First-principles data

Sn<sub>3</sub>PtS<sub>6</sub>Se<sub>2</sub> [P3m1, no. 156], neutral sulfur on the selenium site (next to 3 Pt), 36-atom cell, chemical potentials of the pure elements
functional: r2SCAN+D3(BJ)
defect formation energy: -0.12 eV

Sr<sub>2</sub>NiSi<sub>3</sub> [Pmm2, no. 25], neutral silicon on the nickel site, simulation box of 24 atoms
functional: DFT (PBEsol)
DOS within ~0.4 eV of E<sub>F</sub>: 0.443 states/eV per atom

Sc<sub>6</sub>Al<sub>2</sub>CO [Fm-3m, no. 225], neutral vacant scandium site, 30-atom cell, chemical potentials of the pure elements
functional: vdW-DF3-opt1
remark: doubtful: it includes the strain energy of another functional's geometry
defect formation energy: 2.95 eV

AgCuInGaTe<sub>4</sub> [I-4, no. 82], mercury substitutional on gallium, 12.5% Hg-doped
functional: DFT (r2SCAN)
unit-cell parameter a: 6.288 Å
length of lattice vector c: 12.40 Å
average distance from the dopant site to its 4 nearest neighbors: 2.806 Å
volume change per atom: 0.500 %

SrCuMnTe<sub>3</sub>(010) surface [P2<sub>1</sub>/m, no. 11], 8.3 Å thick film
functional: hybrid DFT (HSE06)
calculated energy band gap: 0.00 eV

Ag2ZnF5 [Cc], In substituting for Zn, 1 in 4
functional: DFT-LDA
remark: doubtful: it includes the strain energy of another functional's geometry
substitution energy E<sub>sub</sub>: -1.93 eV

GeSi<sub>4</sub>O<sub>10</sub> [Cm, no. 8]
functional: PBE0
calculated largest gap near E<sub>F</sub>: 7.784 eV
calculated energy gap between occupied and unoccupied states: 7.784 eV

Sr<sub>6</sub>Sb<sub>3</sub>O<sub>2</sub>(101) surface [I4/mmm, no. 139], 14.6 Å thick film
functional: MACE-MPA-0 (machine-learned potential)
surface energy γ: 0.58 J/m^2